We ran r2SCAN+rVV10 on Hf(OiPr)4 adsorbed on amorphous SiO2 with 4.1 OH per nm² (non-dissociative adsorption, θ = 0.34 nm⁻²) (remark: one small patch, and a learned potential made the glass; the surface is metastable, as it has a lower form; at best metastable, as a reacted form is lower in r2SCAN+rVV10) and found that its shortest interfacial Hf-O bond, adsorbate Hf to substrate O is 2.42 Å, its shortest hydrogen bond donated by surface O-H groups, H···O distance is 1.57 Å, its maximum adsorption-induced Hf–O bond length change is 0.087 Å and its maximum adsorption-induced C–O bond length change is 0.027 Å.